r²SCAN predicts that an O atom (bonded to 3 Ga; 2.69 Å from the defect) (the lower in coupling of 2 such) at an O vacancy holding one H (charge +1; as H on metal; the missing O was bonded to 3 Ga; nearest metals Ga at 2.0 Å, Ga at 2.0 Å, Ga at 2.2 Å, Ga at 3.1 Å and Ga at 3.3 Å) in Ga2O3 with an amorphous structure (remark: such values missed their lab check; a learned potential made the glass) has a ¹⁷O quadrupole coupling constant (C_Q) of 6.07 MHz and a quadrupolar asymmetry of 0.56.
r²SCAN predicts that an O atom (bonded to 1 Ga and 3 Zn; 2.68 Å from the defect) at interstitial H (charge -1; as H on metal; nearest metals Zn at 1.6 Å, Zn at 1.7 Å, Ga at 2.8 Å, Ga at 3.3 Å and Zn at 3.4 Å) in amorphous gallium zinc oxide with an atomic Ga:Zn ratio of 1:1 (remark: such values missed their lab check; a learned potential made the glass; usually not the lowest form at this charge; includes a lasting rearrangement of the glass) has a ¹⁷O quadrupole coupling constant (C_Q) of -2.60 MHz and a quadrupolar asymmetry of 0.47.
r²SCAN predicts that an O atom (bonded to 1 Ga and 2 Zn; 2.91 Å from the defect) at an O vacancy holding two H (charge 0; as two H on metals; the missing O was bonded to 1 Ga and 3 Zn; nearest metals Ga at 1.6 Å, Zn at 2.1 Å, Zn at 2.2 Å, Zn at 3.0 Å and Zn at 3.5 Å) in amorphous gallium zinc oxide with an atomic Ga:Zn ratio of 1:5 (remark: such values missed their lab check; a learned potential made the glass; includes a lasting rearrangement of the glass) has a ¹⁷O quadrupole coupling constant (C_Q) of 5.22 MHz and a quadrupolar asymmetry of 0.60.
HSE06 on r2SCAN geometries gives an O atom (bonded to 2 Ga and 2 Zn; 2.91 Å from the defect) at interstitial H (charge -1; as H on metal; nearest metals Ga at 1.6 Å, Zn at 1.9 Å, Ga at 3.0 Å, Ga at 3.3 Å and Ga at 3.6 Å) in amorphous Ga-Zn oxide (Ga:Zn = 2:1) (remark: such values missed their lab check; a learned potential made the glass; usually not the lowest form at this charge; includes a lasting rearrangement of the glass) a ¹⁷O quadrupole coupling constant (C_Q) of -4.17 MHz.
r²SCAN gives an O atom (neighbours In at 2.07 Å (which has 5 O), In at 2.14 Å (4 O), In at 2.20 Å (6 O); 2.36 Å from the defect) at an O vacancy (charge +2; the missing O was bonded to 4 In; nearest metals In at 2.2 Å, In at 2.5 Å, In at 2.5 Å, In at 2.6 Å and In at 3.1 Å) in a-In–Ga–Zn–O with cation ratio In:Ga:Zn = 4:1:1 (remark: such values missed their lab check; a learned potential made the glass) a ¹⁷O quadrupole coupling constant (C_Q) of 3.58 MHz and a quadrupolar asymmetry of 0.55.
HSE06 on r2SCAN geometries gives an O atom (bonded to 3 Zn; to 4 Zn without the defect; 3.81 Å from the defect) at an O vacancy holding one H (charge +1; as H on metal; the missing O was bonded to 1 In and 3 Zn; nearest metals Zn at 2.0 Å, Zn at 2.1 Å, In at 2.4 Å, Zn at 2.8 Å and Zn at 3.4 Å) in amorphous In-Zn oxide (In:Zn = 1:3) (remark: such values missed their lab check; a learned potential made the glass) a ¹⁷O quadrupole coupling constant (C_Q) of 3.37 MHz.
LAK on r2SCAN geometries predicts that an O atom (bonded to 3 Ga and 1 Zn at 1.94 to 2.09 Å) in a-In–Ga–Zn–O with cation ratio In:Ga:Zn = 1:3:2 (defect-free, melt-quenched sample 6) (remark: such values missed their lab check; a learned potential made the glass; the sign means little, as η is near 1) has a ¹⁷O quadrupole coupling constant (C_Q) of -2.46 MHz.
r2SCAN with semicore states gives an O atom (bonded to 3 Ga at 1.88 to 1.96 Å) in a-In–Ga–Zn–O with cation ratio In:Ga:Zn = 3:2:1 (defect-free, melt-quenched sample 6) (remark: such values missed their lab check; a learned potential made the glass) a ¹⁷O quadrupole coupling constant (C_Q) of 6.13 MHz.